Calculated properties

When NbI₂Br₂ (Immm, orthorhombic) is calculated with r2SCAN+rVV10, the D_calc is 5.14 g/cc, the decomposition energy ΔE_d (compound minus competing phases) is -18 meV/atom and the E_coh is 3.33 eV per atom. When tausonite (SrTiO₃) is calculated with DFT-r2SCAN, the D_calc is 5.11 g/cc, the decomposition energy ΔE_d (compound minus competing phases) is -46 meV/atom and the E_coh is 6.45 eV per atom. As measured, it has a density of 5.13 g/cm³ (specific gravity). We ran DFT-r2SCAN on BaLaCuSe₃ (Pnma, orthorhombic) and found that its D_calc is 5.67 g/cc, its decomposition energy ΔE_d (compound minus competing phases) is -50 meV/atom and its E_coh is 4.78 eV per atom. We ran DFT-r2SCAN on YAl₃Ge₃ (P6₃mc, hexagonal) and found that its D_calc is 4.25 g/cc, its decomposition energy ΔE_d (compound minus competing phases) is -5 meV/atom, its E_coh is 4.14 eV per atom and its DOS at E_F is 0.15 per eV per atom. When RbInW₂O₈ (P-3m1, trigonal) is calculated with DFT-r2SCAN, the D_calc is 5.10 g/cc, the decomposition energy ΔE_d (compound minus competing phases) is 18 meV/atom and the E_coh is 5.73 eV per atom. We ran DFT-r2SCAN on Ti₂Cr₂C₃ (R-3m, rhombohedral) and found that its D_calc is 5.31 g/cc, its decomposition energy ΔE_d (compound minus competing phases) is 10 meV/atom, its E_coh is 6.15 eV per atom and its DOS at E_F is 0.38 per eV per atom. We ran DFT-r2SCAN on LuAsO₄ (I4₁/a, tetragonal) and found that its D_calc is 7.76 g/cc, its decomposition energy ΔE_d (compound minus competing phases) is 8 meV/atom and its E_coh is 5.67 eV per atom. We ran DFT-r2SCAN on InAl₃N₄ (Cm, monoclinic) and found that its D_calc is 4.50 g/cc, its decomposition energy ΔE_d (compound minus competing phases) is 85 meV/atom and its E_coh is 5.20 eV per atom. We ran DFT-PBEsol on YCo₂Ge₂ (I4/mmm, tetragonal) and found that its D_calc is 7.67 g/cc, its decomposition energy ΔE_d (compound minus competing phases) is -65 meV/atom and its DOS at E_F is 0.59 per eV per atom. When Y₃As₂Te (P-3m1, trigonal) is calculated with r2SCAN+rVV10, the D_calc is 5.81 g/cc, the decomposition energy ΔE_d (compound minus competing phases) is 1 meV/atom, the E_coh is 5.42 eV per atom and the DOS at E_F is 0.23 per eV per atom. When NaPt₅Be₄ (P4/mmm, tetragonal) is calculated with DFT-r2SCAN, the D_calc is 13.60 g/cc, the decomposition energy ΔE_d (compound minus competing phases) is 1 meV/atom, the E_coh is 5.15 eV per atom and the DOS at E_F is 0.21 per eV per atom. When C14 WBe2 (P63/mmc) is calculated with DFT-r2SCAN, the D_calc is 10.75 g/cc, the decomposition energy ΔE_d (compound minus competing phases) is -97 meV/atom, the E_coh is 5.51 eV per atom and the DOS at E_F is 0.31 per eV per atom. Experimentally, WBe2 (P63/mmc) has a density of 10.744 g/cm³ (X-ray density). When CsCl-type ZrZn is calculated with DFT-r2SCAN, the D_calc is 7.08 g/cc, the decomposition energy ΔE_d (compound minus competing phases) is -30 meV/atom, the E_coh is 3.89 eV per atom and the DOS at E_F is 0.16 per eV per atom. We ran DFT-r2SCAN on YAlGe (Cmcm, orthorhombic) and found that its D_calc is 5.15 g/cc, its decomposition energy ΔE_d (compound minus competing phases) is -28 meV/atom, its E_coh is 4.59 eV per atom and its DOS at E_F is 0.26 per eV per atom. We ran DFT-r2SCAN on HgPb4 (R-3m) and found that its D_calc is 11.40 g/cc, its decomposition energy ΔE_d (compound minus competing phases) is 12 meV/atom, its E_coh is 2.33 eV per atom and its DOS at E_F is 0.50 per eV per atom. Experimentally, Hg0.2Pb0.8 (fcc solid solution, Fm-3m) has a density of 11.8 g/cm³ (X-ray density). We ran r2SCAN+U on clinopyroxene CaNiGe₂O₆ and found that its D_calc is 4.79 g/cc and its decomposition energy ΔE_d (compound minus competing phases) is 6 meV/atom. When CaGe₄O₉ (P321, trigonal) is calculated with DFT-r2SCAN, the D_calc is 4.60 g/cc, the decomposition energy ΔE_d (compound minus competing phases) is 54 meV/atom and the E_coh is 5.11 eV per atom. When CaGe4O9 (hexagonal) is measured, the density is 4.61 g/cm³. When CaY₂Te₄ (Pnma, orthorhombic) is calculated with DFT-r2SCAN, the D_calc is 5.16 g/cc, the decomposition energy ΔE_d (compound minus competing phases) is 25 meV/atom and the E_coh is 4.51 eV per atom. We ran r2SCAN+U on BaW₂O₆ (C2/m, monoclinic) and found that its D_calc is 7.08 g/cc and its decomposition energy ΔE_d (compound minus competing phases) is 68 meV/atom. We ran r2SCAN+U+rVV10 on Ca₂Cu(PO₄)₂ (P-1, triclinic) and found that its D_calc is 3.35 g/cc and its decomposition energy ΔE_d (compound minus competing phases) is 4 meV/atom. When β-GaSe is calculated with optB86b-vdW, the D_calc is 4.94 g/cc and the decomposition energy ΔE_d (compound minus competing phases) is -68 meV/atom. Experimentally, GaSe (P63/mmc) has a density of 5.03 g/cm³ (hexagonal). When Ni5Pd4 (I4/mmm) is calculated with DFT-r2SCAN, the D_calc is 10.49 g/cc, the decomposition energy ΔE_d (compound minus competing phases) is 31 meV/atom, the E_coh is 4.39 eV per atom and the DOS at E_F is 1.12 per eV per atom. We ran r2SCAN+D4 on Cd₃(TeO₃)₂Cl₂ (C2/m, monoclinic) and found that its D_calc is 5.22 g/cc and its decomposition energy ΔE_d (compound minus competing phases) is 47 meV/atom. When Ba₂PaO₄ (Pbam, orthorhombic) is calculated with DFT-r2SCAN, the D_calc is 7.25 g/cc, the decomposition energy ΔE_d (compound minus competing phases) is -5 meV/atom and the E_coh is 6.45 eV per atom. When Pd2TiIn (Fm-3m) is calculated with DFT-r2SCAN, the D_calc is 9.51 g/cc, the decomposition energy ΔE_d (compound minus competing phases) is -26 meV/atom, the E_coh is 4.44 eV per atom and the DOS at E_F is 0.84 per eV per atom. When Rb₃PdO₂ (Pnnm, orthorhombic) is calculated with DFT-r2SCAN, the D_calc is 4.32 g/cc, the decomposition energy ΔE_d (compound minus competing phases) is 25 meV/atom and the E_coh is 2.97 eV per atom. When Nb5Ga3 (I4/mcm) is calculated with revTPSS, the D_calc is 8.45 g/cc and the DOS at E_F is 0.58 per eV per atom. When LiHf₃Se₆ (P-3m1, trigonal) is calculated with r2SCAN+rVV10, the D_calc is 7.39 g/cc, the decomposition energy ΔE_d (compound minus competing phases) is 14 meV/atom, the E_coh is 5.31 eV per atom and the DOS at E_F is 0.25 per eV per atom. When Ca2AuN (Cmcm) is calculated with DFT-r2SCAN, the D_calc is 6.15 g/cc, the decomposition energy ΔE_d (compound minus competing phases) is -38 meV/atom, the E_coh is 4.01 eV per atom and the DOS at E_F is 0.08 per eV per atom. When Fe3Co4Ge (P4/mmm) is calculated with DFT-r2SCAN, the D_calc is 8.56 g/cc, the decomposition energy ΔE_d (compound minus competing phases) is 6 meV/atom, the E_coh is 4.80 eV per atom and the DOS at E_F is 0.24 per eV per atom. We ran r2SCAN+U on Ca2MnSnO6 (P21/c) and found that its D_calc is 5.12 g/cc and its decomposition energy ΔE_d (compound minus competing phases) is 24 meV/atom. We ran DFT-r2SCAN on Pd₄Au₅ (I4/mmm, tetragonal) and found that its D_calc is 15.96 g/cc, its decomposition energy ΔE_d (compound minus competing phases) is 9 meV/atom, its E_coh is 3.82 eV per atom and its DOS at E_F is 0.41 per eV per atom.